Compound & Symmetry & Case & Method & Calculated band gap [eV] \\
\hline
Cd5MgS5Te & P3m1 & - & WC & 0.0 \\
AgLiSc2Te4 & Ima2 & - & WC & 0.3 \\
TaGeNi12Ga2 & I4/mmm & - & MS1 & 0.0 \\
Na2Te5 & C2/m & - & HSE12s & 0.5 \\
RuBi2O6 & C2/m & +1.6% biaxial strain in the (100) plane, other dimensions held & PBEsol & 0.0 \\
CoNi5 & P4/mmm & +1.5% isotropic strain within the (001) plane & HSE06 & 0.0 \\
AgCo3Ru & R3m & 2 GPa & TM & 0.0 \\
VRh2 & I4/mmm & on the lattice of CrRh2 & r2SCAN & 0.0 \\